According to HSE06 ΔSCF on r2SCAN+rVV10 geometries, a C atom (in C7H15N2, which has no bond to the surface; bonded to 3 H and N; one of 2 alike) of reacted N,N'-dimethyl-2,4-pentanediimine (enamine) (turned into C7H15N2 (with H from the slab, with no bond to the surface)) on α-cristobalite SiO2(101) with 4.9 single silanols per nm² (coverage 0.61 per nm²) (remark: not checked against measurements; other products may be lower) has a core-level C 1s binding-energy shift (relative to C bonded to 3 H and N in gaseous Hnacnac, 1.45 Å from its heavy neighbour) of 1.11 eV.